Calculated properties

A self-trapped hole in BaYCuTe3 (space group Cmcm) was studied in r2SCAN+rVV10 (remark: no self-trapped carrier was found), where its stabilisation energy of the self-trapped state equals 0.00 eV. Within DFT-r2SCAN, a self-trapped electron polaron in Bi4 O11 V2 (space group P-1, no. 2) is found to have a stabilisation energy of the self-trapped state of 0.38 eV, a level position below the CBM of 1.10 eV and a lattice distortion energy of 0.72 eV. A self-trapped hole (STH) in Ge1 O6 Te2 (space group P2<sub>1</sub>/c, no. 14) was studied in DFT-r2SCAN, where its stabilisation energy of the self-trapped state equals 0.50 eV, its level position above the VBM equals 1.78 eV and its lattice distortion energy equals 1.28 eV. Within r2SCAN+rVV10, a self-trapped electron polaron in Dy1 K1 S2 (space group R-3m, no. 166) (remark: no self-trapped carrier was found) is found to have a stabilisation energy of the self-trapped state of 0.00 eV.